Relaxed structures from a DFT study of HNMe2 adsorbed on fluorinated α-Al2O3(1-102), with 8.2 terminal F and 8.2 bridging F per nm²

They can include metastable forms and reference structures, such as a clean host or a free molecule. Learned potentials proposed many of the starting structures, and made any amorphous part.

A slab (Al60C2F40H7NO70), relaxed in r2SCAN+rVV10 with the first 60 atoms held:
180
Lattice="10.7983 0 0 0.6738 11.2722 0 0 0 33" pbc="T T F"
F 8.85 0.266 5
F 0.411 1.904 5.001
F 4.666 2.52 5.001
F 7.024 4.159 5.001
F 0.482 4.775 5.001
F 2.84 6.413 5.001
F 7.095 7.029 5
F 9.453 8.667 5.001
F 2.911 9.284 5.001
F 5.269 10.922 5.001
F 1.98 0.335 6.452
F 6.678 0.714 6.452
F 8.594 2.59 6.452
F 2.493 2.968 6.452
F 4.409 4.844 6.452
F 9.107 5.222 6.452
F 11.023 7.099 6.452
F 4.922 7.477 6.452
F 6.838 9.353 6.452
F 0.738 9.731 6.452
Al 8.525 0.551 6.565
Al 0.829 1.789 6.566
Al 4.34 2.805 6.566
Al 7.442 4.043 6.566
Al 10.954 5.06 6.566
Al 3.258 6.297 6.566
Al 6.769 7.314 6.565
Al 9.871 8.552 6.565
Al 2.585 9.569 6.565
Al 5.686 10.806 6.566
O 10.213 0.896 7.395
O 4.372 1.134 7.395
O 6.029 3.15 7.395
O 10.986 3.389 7.395
O 1.844 5.405 7.395
O 6.801 5.643 7.395
O 8.458 7.659 7.395
O 2.617 7.898 7.395
O 4.273 9.914 7.395
O 9.231 10.152 7.395
Al 2.865 0.33 8.176
Al 6.187 1.45 8.176
Al 9.479 2.585 8.176
Al 2.002 3.704 8.176
Al 5.295 4.839 8.176
Al 8.616 5.959 8.176
Al 1.11 7.094 8.176
Al 4.431 8.213 8.176
Al 7.724 9.348 8.176
Al 11.045 10.468 8.176
O 8.004 1.367 8.489
O 1.796 1.802 8.488
O 3.819 3.622 8.489
O 8.411 4.057 8.489
O 10.433 5.876 8.489
O 4.226 6.311 8.489
O 6.248 8.13 8.489
O 10.84 8.565 8.489
O 2.063 10.385 8.489
O 6.655 10.82 8.489
O 10.098 2.152 9.847
O 7.919 6.238 9.849
O 1.727 6.67 9.85
O 8.335 8.922 9.848
O 10.348 10.74 9.849
O 5.485 1.724 9.852
O 1.309 3.978 9.854
O 5.91 4.416 9.851
O 3.74 8.492 9.854
O 4.146 11.175 9.854
Al 8.586 0.929 10.19
Al 1.112 2.055 10.198
Al 4.404 3.189 10.195
Al 7.723 4.303 10.192
Al 11.024 5.438 10.192
Al 3.54 6.553 10.194
Al 6.836 7.689 10.188
Al 10.15 8.804 10.185
Al 2.656 9.954 10.191
Al 5.956 11.079 10.191
O 7.094 0.096 10.927
O 1.232 0.347 10.925
O 2.912 2.344 10.908
O 7.835 2.584 10.868
O 9.531 4.604 10.891
O 3.666 4.856 10.918
O 5.347 6.861 10.918
O 10.273 7.111 10.916
O 1.162 9.112 10.92
O 6.088 9.372 10.915
Al 6.364 1.775 11.638
Al 9.651 2.902 11.603
Al 5.492 5.153 11.638
Al 8.776 6.258 11.636
Al 1.283 7.395 11.638
Al 4.598 8.531 11.627
Al 7.888 9.658 11.62
Al 11.207 10.777 11.615
Al 3.015 0.668 11.664
Al 2.167 4.011 11.653
O 4.842 0.546 11.986
O 9.464 0.948 11.973
O 0.654 2.79 11.995
O 5.281 3.228 11.974
O 7.298 5.043 11.99
O 1.09 5.489 11.971
O 3.102 7.309 11.982
O 7.697 7.734 11.971
O 9.704 9.542 11.962
O 3.515 9.996 11.98
O 8.904 3.103 13.216
O 2.789 3.564 13.298
O 4.8 5.419 13.343
O 9.38 5.841 13.322
O 5.184 8.113 13.345
O 7.212 9.905 13.337
O 1.002 10.331 13.336
O 2.308 0.906 13.397
O 6.941 1.337 13.375
O 0.603 7.659 13.352
Al 5.457 0.091 13.637
Al 8.811 1.328 13.641
Al 4.548 3.518 13.628
Al 7.002 7.99 13.641
Al 10.271 9.065 13.61
Al 2.841 10.256 13.645
Al 7.995 4.557 13.69
Al 0.377 5.7 13.66
Al 3.719 6.881 13.651
Al 1.149 2.483 13.757
O 4.717 1.81 14.414
O 6.4 3.81 14.434
O 0.659 4.119 14.421
O 7.137 6.347 14.437
O 8.81 8.309 14.448
O 2.975 8.582 14.445
O 4.621 10.583 14.429
O 9.573 10.81 14.395
O 2.25 6.115 14.462
O 10.528 1.515 14.577
Al 11.308 11.031 15.046
Al 3.28 0.949 15.177
Al 6.381 2.134 15.157
Al 5.754 5.419 15.204
Al 1.551 7.661 15.232
Al 8.153 9.915 15.206
Al 2.21 4.449 15.306
Al 8.829 6.577 15.285
Al 4.667 8.909 15.256
F 6.313 0.091 15.362
F 8.26 1.924 15.445
F 2.181 2.398 15.403
F 4.091 4.239 15.354
F 8.72 4.731 15.391
F 10.706 6.525 15.385
F 4.619 6.895 15.387
F 6.527 8.785 15.394
F 11.179 9.169 15.387
F 2.282 10.955 15.415
Al 9.779 2.014 16.499
F 10.22 0.305 16.698
F 3.671 0.797 16.763
F 6.177 2.318 16.792
F 6.143 5.26 16.794
F 8.542 7.024 16.841
F 1.895 7.682 16.83
F 4.378 9.188 16.838
F 8.626 10.005 16.787
F 10.95 3.065 16.924
F 2.108 4.817 16.897
H 7.988 4.16 17.714
H 7.7 1.847 17.874
N 8.65 2.169 18.08
C 8.493 3.6 18.498
H 9.476 4.023 18.689
H 9.132 0.295 18.943
C 9.18 1.349 19.206
H 10.212 1.638 19.402
H 7.882 3.643 19.399
H 8.582 1.531 20.099

A slab (Al60F40O70), relaxed in r2SCAN+rVV10 with the first 60 atoms held:
170
Lattice="10.7983 0 0 0.6738 11.2722 0 0 0 29" pbc="T T F"
F 8.85 0.266 5
F 0.411 1.904 5.001
F 4.666 2.52 5.001
F 7.024 4.159 5.001
F 0.482 4.775 5.001
F 2.84 6.413 5.001
F 7.095 7.029 5
F 9.453 8.667 5.001
F 2.911 9.284 5.001
F 5.269 10.922 5.001
F 1.98 0.335 6.452
F 6.678 0.714 6.452
F 8.594 2.59 6.452
F 2.493 2.968 6.452
F 4.409 4.844 6.452
F 9.107 5.222 6.452
F 11.023 7.099 6.452
F 4.922 7.477 6.452
F 6.838 9.353 6.452
F 0.738 9.731 6.452
Al 8.525 0.551 6.565
Al 0.829 1.789 6.566
Al 4.34 2.805 6.566
Al 7.442 4.043 6.566
Al 10.954 5.06 6.566
Al 3.258 6.297 6.566
Al 6.769 7.314 6.565
Al 9.871 8.552 6.565
Al 2.585 9.569 6.565
Al 5.686 10.806 6.566
O 10.213 0.896 7.395
O 4.372 1.134 7.395
O 6.029 3.15 7.395
O 10.986 3.389 7.395
O 1.844 5.405 7.395
O 6.801 5.643 7.395
O 8.458 7.659 7.395
O 2.617 7.898 7.395
O 4.273 9.914 7.395
O 9.231 10.152 7.395
Al 2.865 0.33 8.176
Al 6.187 1.45 8.176
Al 9.479 2.585 8.176
Al 2.002 3.704 8.176
Al 5.295 4.839 8.176
Al 8.616 5.959 8.176
Al 1.11 7.094 8.176
Al 4.431 8.213 8.176
Al 7.724 9.348 8.176
Al 11.045 10.468 8.176
O 8.004 1.367 8.489
O 1.796 1.802 8.488
O 3.819 3.622 8.489
O 8.411 4.057 8.489
O 10.433 5.876 8.489
O 4.226 6.311 8.489
O 6.248 8.13 8.489
O 10.84 8.565 8.489
O 2.063 10.385 8.489
O 6.655 10.82 8.489
O 10.098 2.153 9.846
O 7.919 6.238 9.849
O 8.335 8.923 9.848
O 10.35 10.739 9.849
O 5.486 1.723 9.852
O 1.311 3.983 9.852
O 5.909 4.415 9.851
O 1.725 6.669 9.853
O 3.738 8.491 9.855
O 4.148 11.175 9.854
Al 8.586 0.928 10.187
Al 1.112 2.054 10.195
Al 4.407 3.189 10.194
Al 7.722 4.303 10.193
Al 11.021 5.44 10.193
Al 3.54 6.557 10.194
Al 6.835 7.69 10.189
Al 10.15 8.804 10.186
Al 2.655 9.951 10.193
Al 5.959 11.078 10.191
O 7.095 0.097 10.927
O 1.232 0.346 10.924
O 2.914 2.344 10.903
O 7.835 2.583 10.873
O 9.53 4.602 10.889
O 3.667 4.858 10.915
O 5.346 6.861 10.919
O 10.274 7.111 10.919
O 1.161 9.111 10.925
O 6.087 9.371 10.914
Al 6.357 1.776 11.639
Al 9.651 2.905 11.606
Al 2.174 4.021 11.636
Al 5.489 5.154 11.643
Al 8.774 6.259 11.637
Al 1.281 7.393 11.648
Al 4.599 8.531 11.633
Al 7.885 9.659 11.623
Al 11.21 10.775 11.618
Al 3.024 0.662 11.656
O 4.846 0.547 11.99
O 9.464 0.949 11.966
O 0.66 2.794 11.981
O 5.278 3.228 11.977
O 7.294 5.042 11.989
O 1.088 5.484 11.983
O 3.099 7.307 11.985
O 7.696 7.737 11.971
O 9.704 9.546 11.964
O 3.514 9.995 11.98
O 8.898 3.095 13.227
O 2.79 3.557 13.293
O 4.791 5.416 13.346
O 9.382 5.826 13.307
O 5.186 8.114 13.344
O 7.211 9.913 13.336
O 0.996 10.337 13.345
O 2.319 0.905 13.383
O 6.934 1.34 13.377
O 0.602 7.662 13.364
Al 8.763 1.308 13.603
Al 4.561 3.517 13.642
Al 7.006 8.001 13.646
Al 10.269 9.067 13.61
Al 2.839 10.259 13.647
Al 5.462 0.102 13.652
Al 1.234 2.478 13.7
Al 7.986 4.565 13.693
Al 0.363 5.681 13.675
Al 3.718 6.882 13.656
O 4.72 1.811 14.435
O 6.39 3.814 14.442
O 0.65 4.077 14.45
O 7.138 6.353 14.432
O 8.81 8.318 14.441
O 2.97 8.582 14.439
O 4.619 10.585 14.436
O 9.576 10.842 14.399
O 10.579 1.538 14.511
O 2.237 6.103 14.464
Al 11.295 11.027 15.081
Al 3.298 0.935 15.213
Al 6.375 2.156 15.235
Al 5.765 5.431 15.224
Al 1.542 7.665 15.223
Al 8.159 9.917 15.235
Al 2.214 4.463 15.318
Al 8.812 6.584 15.323
Al 4.663 8.909 15.267
F 6.33 0.097 15.374
F 2.146 2.356 15.417
F 4.06 4.238 15.364
F 8.712 4.742 15.383
F 10.689 6.511 15.381
F 4.607 6.9 15.38
F 6.525 8.794 15.397
F 11.175 9.185 15.407
F 2.27 10.962 15.418
F 8.3 1.964 15.492
Al 9.975 2.196 16.111
F 10.234 0.531 16.666
F 3.671 0.782 16.794
F 6.16 2.36 16.837
F 6.127 5.298 16.808
F 8.506 7.1 16.841
F 1.906 7.631 16.812
F 4.344 9.196 16.836
F 8.72 9.981 16.773
F 1.977 4.677 16.914
F 10.306 3.319 17.208
